Crystal, System, Method, Remark, Result
"OH- and H-covered (10-10) face of GaN (one OH on each topmost gallium, one H on each topmost nitrogen)", "etch step *Ga + *OH + HCl(g) → *Ga-Cl + H2O(g) (HCl turning OH into H2O), in-plane cell area of 0.99 nm²", HSE06-D3(BJ)//r2SCAN+rVV10, not checked against measurements; a higher saddle may lie on the way; the saddle covers only a later part of the step, "activation energy relative to the start of the reaction path 0.23 eV; barrier height relative to the separated reactants -0.70 eV; overall barrier height (greatest energy of any state above any preceding one, desorption steps included) 0.58 eV"
"bare Si0.5Ge0.5(100), with buckled dimers (p(2×2))", "etch step Cl2(g) → Cl (on 1 Ge) + Cl (on 1 Si) (Cl2 breaking its Cl-Cl bond), in-plane cell area of 1.22 nm²", r2SCAN+rVV10, not checked against measurements; no saddle was found; one random arrangement of the alloy, activation energy relative to the start of the reaction path 0.00 eV
hydroxylated α-cristobalite SiO2(101) with 4.9 single silanols per nm², "etch step (*O)3Si(OH) + HBr(g) → (*O)3SiBr + H2O(g) (HBr replacing OH), cell area 1.63 nm²", RPBE//r2SCAN+rVV10, r2SCAN+rVV10 missed its lab check on barriers, ΔE‡ relative to the adsorbed state 1.16 eV; TS energy relative to separated reactants 1.08 eV; reverse barrier from the adsorbed products 1.11 eV
Si(001)-2×1 with H background coverage around the reaction site and one C surface atom at the nearest like site not bonded to that site, "reaction SiH2Cl2(g) → SiH2Cl* + Cl* (dissociative adsorption) at the two atoms of one dimer (bare Si and bare Si), surface supercell of 2.36 nm²", RPBE//r2SCAN+rVV10, r2SCAN+rVV10 missed its lab check on barriers, "transition-state energy relative to the adsorbed state -0.04 eV; transition state energy with respect to the isolated reactants 0.18 eV; barrier for the reverse reaction 1.89 eV; overall activation energy, largest rise from any state to a later one 0.23 eV"
(2×1)-reconstructed Si(100) carrying one H on every dimer atom, "etch step (*Si)2(*SiH)SiH + HF(g) + H2O(g) → (*Si)2(*SiH)SiF + H2(g) + H2O(g) (HF replacing H, with H2O as the proton's relay), cell area 1.18 nm²", r2SCAN+rVV10, this method missed its lab check on barriers, "ΔE‡ relative to the adsorbed state 1.09 eV; TS energy relative to separated reactants 0.32 eV; reverse barrier from the adsorbed products 1.73 eV; overall barrier height with desorption, max(Ej − Ei) for state j after state i 1.09 eV"
"W(110), with half a layer of O in threefold hollows (2×1)", "etch step HF(g) → F (on 1 W) + H (on 1 O) (HF splitting its H-F bond, starting over W and O), cell area 1.13 nm²", r2SCAN+rVV10, not checked against measurements, "ΔE‡ relative to the adsorbed state 0.03 eV; TS energy relative to separated reactants -0.39 eV; reverse activation barrier, Ea,rev 0.37 eV; overall energy barrier (largest energy rise from any state to any later state) 0.03 eV"
(100) surface of copper carrying 1.0 Br per nm² on the terrace, "etch step *CuBr + *Br → CuBr2(g) (the Cu is an adatom, and takes Br from the terrace), cell area 1.01 nm²", rev-vdW-DF2//r2SCAN+rVV10, not checked against measurements; a higher saddle may lie on the way, Ea 0.15 eV; reverse barrier from the adsorbed products 0.06 eV
"beta-Si3N4 (0001) surface, 6.0 NH2/nm² + 6.0 NH/nm²", "reaction Ru(chd)(CO)3 → Ru(chd)(CO)2* + CO (neutral ligand's displacement; chd = 1,3-cyclohexadiene), surface supercell of 1.50 nm²", rev-vdW-DF2//r2SCAN+rVV10, not checked against measurements; a lower path may exist, transition-state energy relative to the adsorbed state 1.54 eV; transition state energy with respect to the isolated reactants 1.03 eV; reverse barrier from the adsorbed products 0.51 eV; overall kinetic barrier for reaction and desorption (largest cumulative climb between any state and a later one) 1.54 eV